Computed values

r2SCAN+rVV10 gives the reaction Ga-O-H* + Ti(OMe)4 → Ga-O-Ti(OMe)3* + MeOH (next cycle's ligand exchange; following O-H* + GaMe3 → O-GaMe2* + CH4 and then O-GaMe2* + H2O → O-GaMe(OH)* + CH4 and then O-GaMe(OH)* + H2O → O-Ga(OH)2* + CH4; the grafted Ga is bonded to one O and one OH of the surface) on α-cristobalite SiO2(101) with 4.9 single silanols per nm² (1.63 nm² cell) (remark: not checked against measurements; the reference surface relaxed to a lower form; the starting fragment isn't quite the equation's) a reaction energy after byproduct desorption, relative to the separated reactants of -0.10 eV, an overall reaction energy at the most favourable site found (isolated reactants → isolated products) of -0.58 eV, an energy of the adsorbed products relative to the separated reactants, prior to desorption of -1.38 eV and a volatile by-product desorption energy of 1.28 eV.
B3LYP-D4/C-PCM with no outer waters predicts that the [Ag(C5H7O2)(OH)]⁻ anion in water (linear, singlet, ligand bound by 1 C; ligand, in any protonation state: acetylacetonate) has an O–H bond length for the most positively charged H of 0.969 Å, a ZPE correction of 319.1 kJ/mol and a co-ordination number of the silver centre of 2.
RPBE predicts that an ordered alloy with Be on 1 of 16 Ge sites in Ge (Fd-3m) (neutral Ge15Be cell of symmetry R3m, in tension along [111], other stresses relaxed) has a true stress in tension at 1% strain of 1.08 GPa, a true stress in tension at 2.5% strain of 2.44 GPa, a true stress in tension at 5% strain of 4.56 GPa, a true stress in tension at 7.5% strain of 6.53 GPa, a true stress in tension at 10% strain of 8.21 GPa and a true stress in tension at 12.5% strain of 9.74 GPa.
RPBE//rev-vdW-DF2 gives the reaction CH3CH2CH* → CH3CH2C* + H* on Al-terminated Ni2Al3(10-11) an activation energy (Ea) relative to the adsorbed reactant state of 1.54 eV.
ωB97M-V//ωB97X-D3(BJ) gives the bimolecular gas-phase insertion step SiHCl + SiF4 → SiHClFSiF3 an Eckart tunnelling correction κ for the highest-energy TS at 100 °C of 1, an Eckart tunnelling correction κ for the highest-energy TS at 200 °C of 1, an Eckart tunnelling correction κ for the highest-energy TS at 300 °C of 1 and an Eckart tunnelling correction κ for the highest-energy TS at 400 °C of 1.
TASK predicts that V_O plus 2 N replacing 2 neighboring O, near the a-ZrO2/a-Al2O3 heterointerface (within non-crystalline Al2O3, 0.1 Å from interface no. 1) (remark: one site in one model; involves a charge at which two N have bonded as N2 or its anion; a nearby site is lower; a lower state of another sort isn't counted; includes a wider rearrangement of the stack; the same calculation in HSE06 missed its lab check) has a defect level (+5/+3) above EV of a-ZrO2 of 1.69 eV, a defect level (+4/+3) above EV of a-ZrO2 of 1.59 eV and a defect level (+3/+2) above EV of a-ZrO2 of 1.71 eV.
RPBE//r2SCAN+rVV10 gives the etch reaction SnF4(s) + H2O(g) → SnF3(OH)(g) + HF(g) of solid SnF4 (I4/mmm) (remark: only r2SCAN+rVV10 has a lab check's verdict) an energy of the overall reaction per atom removed of 0.52 eV.
DFT (r2SCAN) predicts that an In atom (bonded to 6 O at 2.10 to 2.28 Å) in a-In–Ga–Zn–O with cation ratio In:Ga:Zn = 3:1:1 (melt-quench model no. 7, without defects) (remark: such values missed their lab check, which had only other elements; a learned potential made the glass) has a ¹¹⁵In quadrupolar coupling constant C_Q of 187 MHz and an EFG asymmetry parameter η of 0.82.
RPBE on rescaled r2SCAN geometries predicts that a freestanding 0.79-nm-diameter nanowire oriented along the [100] direction of rhodium silicide (Pnma) (20 atoms/cell, cell formula Rh10Si10) (remark: this method missed its lab check on elements' work functions; partly reconstructed from the ideal cut; counted from a Fermi level inside its gap) has a WF of 4.50 eV.
BEEF-vdW on rescaled rev-vdW-DF2 geometries gives Zr substituting for one Ti atom at a depth of 4.5 Å in Ti(0001) (remark: the same calculation in rev-vdW-DF2 missed its lab check on pure metals; magnetic, but relaxed without spin) a Zr_Ti defect formation energy with chemical potentials from solid Zr and solid Ti of 0.20 eV.
harmonic transition-state theory on RPBE//rev-vdW-DF2 predicts that the reaction NH3* → NH2* + H* on Ir(211) precovered with 1.6 (Cp) per nm² (1.82 nm² cell) (remark: any barrier to entering the layer is left out) has a log10 γ (reaction probability per gas-phase collision with the surface, no blocking by the layer, 300 °C) of -5.0.
hybrid DFT (HSE06) gives V_O near the a-Al2O3/bixbyite-In2O3(001) interface (1.1 Å into the amorphous Al2O3 from interface 2, at a site bonded to 3 Al + 1 In, Fermi level at the VBM of bixbyite In2O3, against O2 molecules) (remark: one site in one model; not checked against measurements) a defect formation energy E_f for q = 0 of 5.29 eV.
HSE06 on r2SCAN geometries predicts that a Zn atom (bonded to 5 O; to 4 O without the defect; 2.50 Å from the defect) at interstitial H (charge -1; as a hydroxyl; nearest metals Zn at 2.5 Å, Ga at 2.5 Å, Ga at 2.6 Å, Ga at 2.6 Å and Ga at 2.8 Å) in amorphous ternary oxide containing gallium and zinc in a mole ratio of 5 to 1 (remark: such values missed their lab check; a learned potential made the glass; metals trap two of the electrons) has a ⁶⁷Zn quadrupole coupling constant (C_Q) of 19.3 MHz.
LAK on r2SCAN geometries predicts that an In atom (bonded to 5 O and 1 H; to 5 O without the defect; 1.91 Å from the defect) at an O vacancy holding two H (charge 0; as two H on metals; the missing O was bonded to 1 Ga and 3 Zn; nearest metals Ga at 1.6 Å, Zn at 2.1 Å, Zn at 2.2 Å, Zn at 2.7 Å and Zn at 3.4 Å) in a-In–Ga–Zn–O with cation ratio In:Ga:Zn = 1:3:6 (remark: such values missed their lab check, which had only other elements; a learned potential made the glass; the sign means little, as η is near 1) has a ¹¹⁵In quadrupolar coupling constant C_Q of 120 MHz.
HSE06 (partly with r2SCAN force constants) + T-matrix and Boltzmann transport gives Cr on Ga's site in β-Ga2O3 (C2/m) (octahedral Ga site, charge +1, 2 unpaired electrons, no free-carrier scattering, averaged over directions) (remark: the same calculation in r2SCAN missed its lab check on dopants that give free carriers; the defect's scattering is probably a little low; leaves out scattering by the defect's spin or reorientation; the change in the bonds probably reaches beyond the atoms calculated) a 300 K lattice thermal conductivity at a defect density of 1E17 cm-3 of 16.2 W/(m K), a 300 K lattice thermal conductivity at a defect density of 1E18 cm-3 of 16.2 W/(m K), a lattice thermal conductivity at room temperature for a defect concentration of 1 × 10¹⁹ cm⁻³ of 15.9 W/(m K), a κL at room temperature with 1 × 10²⁰ defects/cm³ of 14.1 W/(m K) and a phononic thermal conductivity at room temperature with 1 × 10²¹ defects per cubic centimetre of 8.87 W/(m K).
DD-PBE0 on HSE06 geometries gives the complex formed by Y on the Hf site and Y on the Hf site (Y_Hf–Y_Hf) in o-hafnium oxide (Pca21) (charge -1, spin 1/2, about C1 symmetry, nucleus: Hf with 7 O at 2.03 to 2.28 Å, 4.51 Å from the atom with the most spin) (remark: this charge is never the stable one; the electron may be partly the host's own; the isotropic part lacks core polarization) a Hf-177 isotropic HFCC of 2.37 MHz and a ¹⁷⁷Hf dipolar HFC A_dip (A∥ = A_iso + 2A_dip) of 2.25 MHz.
DFT (r2SCAN) predicts that RuSi (Pm-3m) (in tension along [210], other stresses relaxed) has a strain perpendicular to both the pulling direction and [001] at 1% axial extension of -0.5 %, a strain perpendicular to both the pulling direction and [001] at 2.5% axial extension of -1.1 % and a strain perpendicular to both the pulling direction and [001] at 5% axial extension of -2.1 %.
r2SCAN on HSE06 geometries gives the complex formed by a B vacancy and C on the B site (V_B–C_B) in h-boron nitride (at the measured lattice, charge 0, spin 1, about Cs symmetry, nucleus: B with 3 N at 1.40 to 1.46 Å, 1.4 Å from the atom with the most spin) (remark: not fully relaxed) a ¹¹B quadrupolar coupling constant CQ of 3.55 MHz and a net unpaired spin inside the atomic Voronoi polyhedron of -0.001 electrons.
PBE0-D3(BJ) on r2SCAN+rVV10 geometries predicts that one triplet O2 molecule in vitreous Al2O3 (most stable site in a single supercell, center 2.47 Å from the nearest unperturbed host atom, shortest guest–host distance d(O–Al) = 2.40 Å) (remark: not checked against measurements; a learned potential made the glass; the search can miss sites where the gas takes an electron or reacts) has a gas insertion energy E_ins (w.r.t. the free gas, negative for binding) of 1.37 eV.
PBEsol ΔSCF on r2SCAN+rVV10 geometries predicts that a surface Zn atom (bonded to 3 O, and to O of the adsorbate; 1.3 Å below the adsorbate-free surface's top heavy atom) beside adsorbed atomic O on hydroxyl-terminated wurtzite ZnO(0001) with bridging OH at a surface density of 5.6 nm⁻² (adsorbed at a surface density of 0.92 × 10¹⁴ per cm²) (remark: the slab has an unscreened polarization field; the slab's own field lowers the top's lines by roughly 0.2 eV against the substrate's; its calibration, in a metal, may not carry over; a bond of the surface opens) has a Zn 2p3/2 binding energy (referenced to the vacuum level of the adsorbate-free surface, calibrated to one measured line) of 1024.41 eV.
ωB97M-V//r2SCAN+rVV10 gives SiH2(NHtBu)2 adsorbed on fluorinated bixbyite In2O3(111), with 3.4 bridging F per nm² (non-dissociative adsorption, θ = 0.56 nm⁻²) (remark: not checked against measurements; at best metastable, as a reacted form is lower in r2SCAN+rVV10) an energy of adsorption, negative when adsorption is favorable of -2.10 eV.
ωB97X-D3(BJ) predicts that an intermediate in the gas-phase ligand metathesis HfH2(CH3O)2 + BH3 → HfH3(CH3O) + BH2OCH3 (spin multiplicity 1, containing both the breaking and the forming bonds) has an interatomic distance R(Hf-O) for the bond cleaved during the reaction of 2.18 Å, a MBO(Hf–O) for the bond broken during the reaction of 0.46, an interatomic distance R(B-H) for the bond cleaved during the reaction of 1.27 Å, a MBO(B–H) for the bond broken during the reaction of 0.73, a distance between the Hf and H atoms that become bonded in the reaction of 2.18 Å and a Hf–H Mayer BO (bond made in the reaction) of 0.25.
r2SCAN + a Boltzmann size-effect model predicts that niobium boride (Nb5B6) (Cmmm) (top-surface normal (010), J ∥ [100], single crystal, p = 0, b > a setting) (remark: not checked against measurements; its bulk resistivity comes from a calculation that missed its lab check) has a thin-film resistivity at 295 K and 5 nm thickness of 19.1 μΩ cm, a thin-film resistivity at 295 K and 10 nm thickness of 15.2 μΩ cm and a thin-film resistivity at 295 K and 20 nm thickness of 13.0 μΩ cm.
PBE0-D3(BJ)//ωB97X-D3(BJ) gives the gas-phase dissociative electron attachment e⁻ + VH(vinyl)3 → V(vinyl)3⁻ (rearranged) + H (remark: not checked against measurements) a thermodynamic threshold energy at 0 K of 0.67 eV.